Simulation summary

gaseous Ge(dmamp)2, name: bis(1-dimethylamino-2-methyl-2-propoxo)germanium by ωB97M-V//ωB97X-D3(BJ) => germanium 4p content of the orbital vacated by vertical electron removal 24 %, germanium 4s content of the orbital vacated by vertical electron removal 22 %, nitrogen 2p content of the orbital vacated by vertical electron removal 19 %, oxygen 2p content of the orbital vacated by vertical electron removal 17 %, carbon 2p content of the orbital vacated by vertical electron removal 8 %, hydrogen 1s content of the orbital vacated by vertical electron removal 5 %
reaction of SiF(OSiH$_3$)$_3$ with NH$_3$ in water to give HF and Si(NH$_2$)(OSiH$_3$)$_3$, pure water as a continuum only, non-dissociated solutes at 1 mol/L by PBE0-D3(BJ)/SMD//B3LYP-D4 (remark: checked against only a few measurements; the continuum hydrates HF too weakly) => reaction Gibbs energy Δ$_r$G at 25 °C 72.3 kJ mol⁻¹
amorphous InGaZnO$_4$ quenched at 3 K/ps, Zn atom (bonded to 5 O; 3.52 Å from the defect) at interstitial H (charge -1; as a hydroxyl; nearest metals Ga at 2.4 Å, Ga at 2.5 Å, Zn at 2.5 Å, Ga at 2.6 Å and In at 2.7 Å) by HSE06 on r²SCAN geometries (remark: such values missed their lab check; a learned potential made the glass; metals trap two of the electrons, and in HSE06 such forms are almost never as stable as charge +1; includes a lasting rearrangement of the glass; the sign means little, as η is near 1) => QCC C_Q for Zn-67 21.1 MHz
gas-phase reaction SiH3(NsBu2) → SiH2(NsBu2) + H by CCSD(T)//PBE0-D3(BJ) => ΔH$_{diss}$(298 K) of the bond 371.9 kJ mol⁻¹
a free-standing (101) film of 10 cation layers cut from polar orthorhombic (Pca21) HfO2, polar axis c, bare by one-shot HSE06 on r²SCAN+rVV10 orbitals and geometries (remark: not checked against measurements; it may have no barrier to the lower form; only metastable; the k-mesh can miss a band edge) => ionization potential of the positively poled surface 3.97 eV, ionization energy (IE) at the face with negative polarization charge 7.53 eV, electron affinity E$_{vac}$ − E$_C$ on the side with positive bound polarization charge 1.41 eV, χ (P⁻ surface) 4.97 eV, calculated band gap (counting any surface states) 2.57 eV
Al2O3 on As-terminated GaAs(001), Ga atom (bonded to 4 As at 2.45 to 2.46 Å; 8.2 Å into the GaAs from the interface) in a stack by r²SCAN ΔSCF on HSE06 geometries (remark: atoms' shifts narrowly missed their lab check; one small model of the interface) => Ga 2p CLS vs. mean BE inside GaAs 0.01 eV
bare W(110), surface W atom (bonded to 10 W, and to Cl and Mo of the adsorbate; level with the adsorbate-free surface's top heavy atom; one of 2 alike) beside intact adsorbed MoCl5, coverage 0.88 per nm² by r²SCAN ΔSCF on r²SCAN+rVV10 geometries (remark: its lab check passed, but had no case like this; may be in another magnetic state; at best metastable, as a reacted form is lower) => W 4f7/2 core-level binding energy relative to E$_F$ (calibrated against one experimental peak) 31.10 eV, ΔE$_B$(W 4f7/2) relative to the substrate line -0.29 eV, W 4f7/2 initial-state shift vs. the substrate line -0.23 eV, final-state contribution to the W 4f7/2 core-level shift relative to the substrate peak -0.06 eV
gas-phase ion-pair formation e⁻ + Me2NNH2 → (CH3)2NNH⁺ + H⁻ + e⁻, parent molecule: 1,1-dimethylhydrazine by r²SCAN-D4//ωB97X-D3(BJ) (remark: not checked against measurements) => 0 K thermochemical threshold energy 9.12 eV
HfZrO$_4$ (HZO) (Pc, No. 7), $\mathrm{H_{i}}$-$\mathrm{Al_{Hf}}$ complex, polar orthorhombic phase, Hf and Zr in alternate (001) planes, charge -2, C1 symmetry, local vibrational mode: the 3rd highest of 3 by PBEsol at r²SCAN's lattice => vibrational wavenumber in the harmonic approximation using a cell with 96 sites and a single k point 1036 1/cm
amorphous 1:1:2 indium-gallium-zinc oxide, O atom (neighbours Ga at 1.82 Å (which has 4 O), Zn at 1.93 Å (4 O), In at 2.04 Å (5 O)), melt-quench model no. 5, without defects by LAK ΔSCF on r²SCAN geometries (remark: not checked against measurements; a learned potential made the glass) => O 1s core-level binding energy shift relative to the O average in the defect-free film -0.45 eV
a regular Ge-Ge bond near the interface of nitrided GeO2 on Ge(001), 1.1 Å into the Ge from interface 2, total charge 0, reaction: among the atoms of Ge-Ge + HF, a step that breaks Ge-Ge and F-H and forms Ge-H, Ge-H and Ge-F by HISS (remark: one path at one site in one model; a more direct path may be much lower; not checked against measurements) => forward reaction barrier 2.05 eV, E$_{TS}$ − E$_{FS}$ 1.26 eV
gas-phase dissociative ionization e⁻ + EtCHO → C2H5 + HCO⁺ + 2 e⁻, parent molecule: propanal by B2GP-PLYP-D3(BJ)//ωB97X-D3(BJ) (remark: this method's mean absolute error is over its lab check's limit) => 0 K thermochemical threshold energy 11.62 eV
Si(100)-(2×1), with one H on each dimer atom, surface Si atom (bonded to H and 2 Si, and to C of the adsorbate; 0.1 Å above the adsorbate-free surface's top heavy atom) beside reacted EtCOOH (inserted into a surface Si-Si bond), coverage 0.85 per nm² by r²SCAN+rVV10 (remark: other products may be lower) => d_Si-H 1.50 Å, Si-Si bond length (min) 2.34 Å, maximum bond distance r$_{max}$(Si–Si) 2.36 Å, length of the Si-C bond to the adsorbed species 1.95 Å
gaseous Zn2(C6H12NS2)4 in the saturated vapor over solid Zn2(C6H12NS2)4 (C6H12NS2 has SMILES CCN(C(=S)[S-])C(C)C), molecular crystal in the P21/c structure, primitive cell of 2 formula units by rev-vdW-DF2 (remark: this method missed its lab check on differences between like compounds; melting and decomposition are ignored; this method overstates metal-organics' vapor pressures, on average over tenfold; this functional's sublimation energies depend on the pseudopotentials) => mole fraction in the saturated vapor at a total pressure of 1 Torr 1.2e-07
substrate-free film of 4 cation layers cut parallel to (0001) from a wurtzite-type AlN crystal (P63mc), 2×2 periodicity, ion pairs adsorbed at 3 per 33 Å², OH⁻ on the positive side and H⁺ on the negative side by one-shot HSE06 on r²SCAN+rVV10 orbitals and geometries (remark: not checked against measurements; sensitive to the arrangement of H; the k-mesh can miss a band edge) => ionization potential of the positively poled surface 5.46 eV, ionization energy (IE) at the face with negative polarization charge 4.22 eV, electron affinity E$_{vac}$ − E$_C$ on the side with positive bound polarization charge 2.05 eV, χ (P⁻ surface) 0.81 eV, calculated band gap (counting any surface states) 3.41 eV
indium zinc oxide (amorphous, 1 In per 1 Zn), O atom (bonded to 2 In and 2 Zn; 3.64 Å from the defect) at an O vacancy holding two H (charge +2; as one H on metal and a hydroxyl; the missing O was bonded to 3 In and 1 Zn; nearest metals Zn at 1.9 Å, In at 2.2 Å, In at 2.2 Å, In at 2.7 Å and Zn at 3.3 Å) by r2SCAN (remark: not checked against measurements; a learned potential made the glass; the structure isn't a minimum in HSE06; without the cell's charged background, about 0.2 eV higher per unit of positive charge; with the core hole its sign may differ) => O 1s binding energy shift in the initial-state approximation, relative to the O mean in the pristine film 0.22 eV, initial-state chemical shift of the O 1s XPS binding energy from the same atom's defect-free value 0.23 eV